{"formula": "(100) surface of Si0.5Ge0.5 with each dimer capped by OH at silicon and H at germanium, the groups alternating sides along the row", "case": "F atom (in F4S, which has no bond to the surface; bonded to S; accepting an H bond from O; one of 2 alike) of reacted SF6 (split into F4S (with no bond to the surface) and 2 × F (on Si)), coverage 0.82 per nm²", "xc": "r²SCAN ΔSCF on r²SCAN+rVV10 geometries", "remark": "not checked against measurements; one random arrangement of the alloy; other products may be lower; less sure, as electrons probably drifted into a level that the hole pulls down", "ΔBE(F 1s) vs. F bonded to S in SF6(g) [eV]": -4.87, "final-state component ΔE_final of the F 1s shift from F bonded to S in SF6 gas [eV]": -2.72}
{"formula": "all-amorphous Al2O3-on-In3GaZn2O8 stack", "case": "In atom (bonded to 4 O at 1.99 to 2.23 Å; 2.6 Å from the defect's centre; 7.2 Å into the amorphous In3GaZn2O8 from the other interface) at an O vacancy (charge +2; 5.2 Å into the amorphous In3GaZn2O8 from the interface) in a stack", "xc": "HSE06 ΔSCF", "remark": "atoms' shifts narrowly missed their lab check; one small model of the interface; includes a wider rearrangement of the stack", "ΔEB(In 3d) relative to the same atom in the defect-free system [eV]": 0.86}
{"formula": "one Pt atom on free-standing monolayer 1H-MoS2 with two S vacancies, one in each face and as close as they can be, at 2% biaxial tension", "case": "where it lands", "xc": "r²SCAN+rVV10", "QTAIM charge of Pt [e]": -0.42, "Hirshfeld spin moment of Pt [Bohr magnetons]": 0.00, "net spin moment [Bohr magnetons]": 0.0, "nearest-neighbor Pt–Mo distance [Å]": 2.61}
{"formula": "hydroxylated α-Al2O3(0001) with a bridging OH density of 15.3 nm⁻²", "case": "band of the rock of CH2 bonded to C and Ru (mixed with the twist of CH2 bonded to C and Ru; the 2nd highest in wavenumber of 3 such; one mode per cell) at the reacting site after the step Ru(dmbd)(CO)3 → Ru(dmbd)(CO)2* + CO (dmbd = 2,3-dimethylbutadiene), 1.4 nm² cell", "xc": "r²SCAN+rVV10", "remark": "the product may have lower forms", "weight of the assigned motion in the band [%]": 42}
{"formula": "InAs (F-43m) at 6.25% N occupancy of the As site (1.1×10²¹ N atoms per cm³)", "case": "periodic array of neutral dopants, at the undoped r2SCAN+rVV10 lattice, no spin-orbit coupling", "xc": "HSE06 on r²SCAN geometries", "remark": "not checked against measurements", "theoretical EC − EV of the undoped host [eV]": 0.382}
{"formula": "gaseous VEt4", "case": "name: tetraethylvanadium", "xc": "G0W0@ωB97X-D3(BJ)//ωB97X-D3(BJ)", "remark": "not checked against measurements", "BE of occupied level 1 (levels counted from the highest, degeneracies grouped) [eV]": 7.4, "BE of occupied level 2 (levels counted from the highest, degeneracies grouped) [eV]": 8.8, "BE of occupied level 3 (levels counted from the highest, degeneracies grouped) [eV]": 9.0, "BE of occupied level 4 (levels counted from the highest, degeneracies grouped) [eV]": 9.2, "BE of occupied level 5 (levels counted from the highest, degeneracies grouped) [eV]": 9.5, "BE of occupied level 6 (levels counted from the highest, degeneracies grouped) [eV]": 12.4}
{"formula": "a-SiO2 with OH:Si = 1:6 (Si36O75H6 cell)", "case": "reaction Si-OH + HBr → Si-Br + H2O of one molecule with one Si-OH bond, at one 1.61 Å bond picked as typical, with the attacked Si bonded to 4 O, and the leaving O to 1 H and 1 Si at an angle of 121° to the bond, before the molecule comes", "xc": "r²SCAN+rVV10", "remark": "the glass is a bond-switching model", "q_Bader(attacked Si) [e]": 3.25, "leaving O Bader charge [e]": -1.47}
{"formula": "CdTe (cadmium telluride)", "sg": "F-43m", "case": "in compression along [110], other stresses relaxed", "xc": "RPBE", "remark": "not checked against measurements; in r2SCAN an instability sets in before the peak", "theoretical compressive strength at the first true-stress peak [GPa]": 10.6, "engineering compression strain ε_peak corresponding to the peak stress [%]": 22}
{"formula": "TiAl (titanium aluminide)", "sg": "P4/mmm", "case": "L10 structure, in shear on (111) along [11-2], other stresses relaxed", "xc": "DFT-r2SCAN", "remark": "run without spin, though a magnetic state lies lower at the highest stress; past the first instability in r2SCAN", "lowest phonon frequency on a small supercell's q-grid at shear strain γ = 14% (zone-center acoustic modes omitted, negative for an unstable mode) [THz]": -1.11, "lowest phonon frequency on a small supercell's q-grid at shear strain γ = 17.5% (zone-center acoustic modes omitted, negative for an unstable mode) [THz]": -2.82}
{"formula": "a-SiO2 surface at a free OH coverage of 1.4 per nm²", "case": "one impact of a neutral 5 eV Cl atom, incident along the normal, aimed at a point 0.1 Å from the highest Si atom, on a line that passes 1.28 Å from O at the top and 1.96 Å from H 0.1 Å above the top, slab at 0 K, depths below the host's highest atom, negative above it", "xc": "r²SCAN molecular dynamics", "remark": "the total energy wasn't well conserved; one trajectory, not a mean; a learned potential made the glass", "kinetic energy of the projectile at t = 118.3 fs [eV]": 0.39, "kinetic energy of the projectile at t = 158.6 fs [eV]": 0.20, "kinetic energy of the projectile at t = 239.6 fs [eV]": 0.34, "kinetic energy of the projectile at t = 280.1 fs [eV]": 0.37, "kinetic energy of the projectile at t = 320.6 fs [eV]": 0.30, "kinetic energy of the projectile at t = 401.6 fs [eV]": 0.19}
{"formula": "MgAl2O4 spinel", "sg": "Fd-3m", "case": "Ru on Mg's site", "xc": "DFT-r2SCAN", "remark": "the spin is unsure", "Ru local moment for q = -2 (PAW sphere) [Bohr magnetons]": 1.77}
{"formula": "interstitial O near the interface of Al2SiO5 on GaN(0001)", "case": "5.4 Å into the GaN from interface 2, the N face, (000-1), of GaN against Al2SiO5, bonded to 4 Ga at charge +2, bonded to 3 Ga at charge -2", "xc": "HISS", "remark": "one site in one model; one charge is only metastable; the same calculation in HSE06 missed its lab check", "Et − Ev (0/-1), GaN [eV]": 4.15}
{"formula": "gas-phase activation of HI by Ir(Me-amd)(CO) to give the oxidative addition product IrH(Me-amd)I(CO)", "case": "Me-amd: N,N'-dimethylacetamidinate", "xc": "PBE0-D3(BJ)//ωB97X-D3(BJ)", "remark": "the same calculation in ωB97M-V missed its lab check on transition metals' reaction enthalpies", "enthalpy change of the reaction at 298 K [kJ/mol]": -254.7}
{"formula": "monoclinic zirconia", "sg": "P2_1/c", "case": "Y–Ta complex (Y_Zr–Ta_Zr), charge +1, spin 1/2, about C1 symmetry, nucleus: O with 2 Zr at 2.17 to 2.19 Å and 1 Y at 2.36 Å, with the most spin", "xc": "r²SCAN on HSE06 geometries", "remark": "in a test radical the isotropic part was over 25% off the all-electron value", "¹⁷O isotropic hyperfine coupling constant [MHz]": -80.0, "A_dip(¹⁷O) (A∥ = A_iso + 2A_dip) [MHz]": -103}
{"formula": "amorphous InGaZnO4 of low density (4.75 g/cm³)", "case": "O atom (bonded to 2 In and 1 Zn; to 2 In, 1 Ga and 1 Zn without the defect; 2.49 Å from the defect) at an O vacancy (charge +2; the missing O was bonded to 1 In and 3 Zn; nearest metals Zn at 2.0 Å, Zn at 2.5 Å, In at 2.5 Å, Zn at 2.9 Å and Zn at 3.2 Å)", "xc": "LAK on r²SCAN geometries", "remark": "such values missed their lab check; a learned potential made the glass", "¹⁷O QCC (C_Q) [MHz]": 4.99}
{"formula": "a shorted capacitor of polar (Pca21) HfO2 (111) between Ru(0001) electrodes", "case": "6 cation planes thick, hcp Ru strained to fit the film, abrupt single-domain model, polarization counted from cubic fluorite, with 1/2 F added for each outermost cation at its top interface, polarized toward the top interface", "xc": "PBEsol with a finer k-mesh on r²SCAN+rVV10 geometries", "remark": "not checked against measurements; includes any change in the interface's reconstruction", "energy change from the stoichiometric interface (relative to F2 at 0 K, uncorrected) [eV per F added]": -3.37}
{"formula": "hydroxylated monoclinic HfO2(-111), with 2.3 terminal OH, 2.3 bridging OH and 2.3 H2O per nm²", "case": "surface Hf atom (bonded to 6 O, and to Cl of the adsorbate; 1.9 Å below the adsorbate-free surface's top heavy atom; one of 2 alike) beside reacted Si2Cl6 (split into Cl4Si2 (on O) and 2 × Cl (on Hf)), coverage 0.76 per nm²", "xc": "r²SCAN ΔSCF on r²SCAN+rVV10 geometries", "remark": "its lab check passed, but had no case like this; its calibration, in a metal, may not carry over; other products may be lower; less sure for a transition metal in a compound", "Hf 4f7/2 core-level binding energy (CLBE, from the surface's pre-adsorption vacuum level, aligned to one measured peak) [eV]": 20.95}
{"formula": "inverse spinel zinc orthostannate", "sg": "P4_122", "case": "Re on the Zn site (Re_Zn), on the 4a site with 6 O neighbours at a mean 2.13 Å", "xc": "DD-RSH-CAM", "remark": "spin-orbit coupling matters here, and is left out; less sure for a partly filled d or f shell; the host's gap may be too wide", "(+4/+3) charge transition level above the VBM [eV]": 1.36, "(+4/+3) charge transition level below the CBM [eV]": 3.42, "(+3/+2) charge transition level above the VBM [eV]": 1.85, "(+3/+2) charge transition level below the CBM [eV]": 2.92, "(+2/+1) charge transition level above the VBM [eV]": 4.40, "(+2/+1) charge transition level below the CBM [eV]": 0.38}
{"formula": "reaction AlH2(N(CH3)3)* → AlH(N(CH3)3)* + H* on Al/Cu-terminated η2-CuAl(001) (axes b < c < a)", "xc": "RPBE//rev-vdW-DF2", "intrinsic activation energy of the surface step, from the adsorbed reactant [eV]": 0.62}
{"formula": "amorphous GaZnO_x (Ga/Zn = 1/1)", "case": "Ga atom (bonded to 4 O; 3.52 Å from the defect) at interstitial H (charge -1; as H on metal; nearest metals Zn at 1.6 Å, Zn at 1.7 Å, Ga at 2.8 Å, Ga at 3.3 Å and Zn at 3.4 Å)", "xc": "DFT-r2SCAN", "remark": "such values missed their lab check; a learned potential made the glass; usually not the lowest form at this charge; includes a lasting rearrangement of the glass", "⁷¹Ga quadrupolar coupling constant C_Q [MHz]": 19.3, "asymmetry parameter η of the electric field gradient tensor": 0.18}
{"formula": "adsorbed AlH(CH3) on IrAl(110) (mixed Al/Ir termination, F precoverage 9.8 nm⁻²)", "case": "1.02 nm² cell", "xc": "rev-vdW-DF2", "remark": "this method missed its lab check on clean surfaces; the surface itself rearranges; the layer rearranges into a higher form than its reference, and a lower one may exist; the layer has a lower arrangement that the search missed; the search may have missed a lower arrangement of the layer; may include a further rebuilding of the surface", "E_f relative to Al(s) and CH4(g) [eV]": -3.14}
{"formula": "amorphous oxide with a metal composition of In:Ga:Zn = 10:1:1", "case": "O atom (bonded to 3 In and 1 Zn; 3.09 Å from the defect) at an O vacancy (charge +2; the missing O was bonded to 4 In; nearest metals In at 2.1 Å, In at 2.2 Å, In at 2.5 Å, In at 2.7 Å and In at 3.0 Å)", "xc": "LAK on r²SCAN geometries", "remark": "such values missed their lab check; a learned potential made the glass; includes a lasting rearrangement of the glass", "¹⁷O QCC (C_Q) [MHz]": 1.16}
{"formula": "Ga vacancy near the interface of SiO2 on the polar faces of GaN", "case": "5.9 Å into the GaN from interface 1, the Ga face, (0001), of GaN against SiO2, at a site bonded to 4 N, Fermi level at the VBM of GaN, against α-Ga", "xc": "DFT-HSE06", "remark": "one site in one model; not converged with the cell's size; an unsure charge correction; a hybrid's energy for a metal is a doubtful reference; not checked against measurements", "E_form(q = -2) [eV]": 10.81, "E_form(q = -3) [eV]": 12.90}
{"formula": "C diffusion along the coincidence interface of Mo(110) with TiN(001)", "case": "matched at 12:10 surface cells, rotated by 26.2°, TiN strained by -1.9% and -4.1%", "xc": "RPBE", "remark": "the same calculation in r2SCAN missed its lab check; an idealized interface", "energy difference between substitutional C and the most stable state of C there [eV]": 1.45, "relative energy of interstitial C, referenced to the most stable C state there [eV]": 0.00}